Computed values

r2SCAN+rVV10 gives the reaction Ru(PhEt)(Et-chd·H)* + H2 → RuH(PhEt)(Et-chd·H)* + H* (with that H on an atom that held the fragment) on methylated amorphous SiO2 (a model of SiOCH), with 2.8 Si-CH3 and 1.4 OH per nm², carrying the product of O-H* + Ru(PhEt)(Et-chd) → O-Ru(PhEt)(Et-chd·H)* (A = 1.45 nm² per cell) (remark: one patch of a glass that a learned potential made; the slab may have a lower form) a H–O separation at the saddle point for the bond that forms of 1.75 angstrom, a Ru–H separation at the saddle point for the bond that forms of 2.21 angstrom, an interatomic H–H distance at the TS for a bond that breaks of 0.78 angstrom and a lower bound on the imaginary frequency of the transition state of 384 1/cm.